First-principles data

r2SCAN+rVV10 predicts that initially bare Cu2O(111), after adsorbing 2.4 HBr per nm² (1.24 nm² cell) (remark: a rebuilt layer, which a real surface needn't reach; from a provisional projection) has a mean ICOHP per H-O bond, added H with 1 O neighbors of -9.24 eV and a ⟨ICOBI⟩(H–O), added H, CN_O = 1 of 0.75.

r2SCAN+rVV10 gives OH-terminated MgO(111) (initial bridging hydroxyl density 13.1 nm⁻²) with HCl adsorbed at a coverage of 1.1 nm⁻² (in-plane supercell area: 0.92 nm2) (remark: from a provisional projection) a mean ICOHP per H-O bond, added H with 1 O neighbors of -9.18 eV and a ⟨ICOBI⟩(H–O), added H, CN_O = 1 of 0.75.